Simulation summary

According to r²SCAN+rVV10, In3Br4 (Pm-3m) has a plasma frequency along a of 3.31 eV, a plasma frequency along b of 3.31 eV, a plasma frequency along c of 3.31 eV and a highest plasma frequency of any direction of 3.31 eV.